[r2SCAN+rVV10] OH-terminated α-cristobalite SiO₂(101) with 4.9 single Si-OH groups per nm², band of the Si-O stretch of OH bonded to Si (mixed with the motion of the slab's own bonds; the lower in wavenumber of 2 such; one mode per cell) at the reacting site before the step O-HfI3* + H2O → O-HfI2(OH)* + HI (earlier: HfI4 binds at O-H and loses I as HI), cell area 1.6 nm² (remark: such values missed their lab check in r2SCAN+rVV10): band position (harmonic approximation) = 932 cm-1, harmonic freq. (deuterated, H → D) = 905 cm-1